First-principles data

HSE06 run on FeO6Sc2V (R3, no. 146), -0.8% biaxial strain in the (0001) plane (remark: doubtful) finished: calculated band gap E_g = 2.10 eV
BEEF-vdW run on MnO6PbW (P312, no. 149) finished: magnetization M = 0.33 Bohr magnetons per atom
r2SCAN+rVV10 run on ordered Sn0.5Si0.5C (R3m, no. 160) finished: V/N = 13.5 Å³/atom
TM run on Br4CdTi2 (C2/m, no. 12) (remark: doubtful: it includes the strain energy of another functional's geometry) finished: E_f = -1.03 eV atom⁻¹
PBEsol run on CoAu2CuIn2 (P3m1) finished: density of electronic states g(E) within roughly 0.2 eV on either side of the Fermi level = 0.646 states/eV per atom, spin polarization near E_F = -43.17 %, maximum local spin moment = 0.766 μ_B
LDA run on MoTaS2Se2 (P-6m2) finished: density of electronic states g(E) within roughly 0.2 eV on either side of the Fermi level = 0.497 states/eV per atom
PBEsol run on CrSn2 (I4/mcm) finished: density of electronic states g(E) within roughly 0.4 eV on either side of the Fermi level = 0.793 states/eV per atom
MS-B86bl run on CdFO2Sb (P2_1/m, no. 11) (remark: doubtful: it includes the strain energy of another functional's geometry) finished: E_f = -1.39 eV atom⁻¹